hexagonal Hf2Ni3Si (space group P6_3/mmc, #194); DFT (r2SCAN); Fermi-level DOS including spin-orbit effects 0.72 per eV per atom; SOC-corrected cohesive energy 5.72 eV per atom
CaRh4O8 (space group R-3m); DFT (r2SCAN); heat of formation -1.26 eV per atom